DFT results

With ωB97X-D3(BJ), we obtain for gaseous TeCl3⁻ (singlet, anion of: tellurium trichloride) a shortest Te–Cl bond length (central atom to ligand) of 2.344 Å, a longest center-to-ligand Te–Cl distance of 2.545 Å, a min ∠Cl-Te-Cl of 90 deg and a maximum Cl-Te-Cl angle of 179 deg.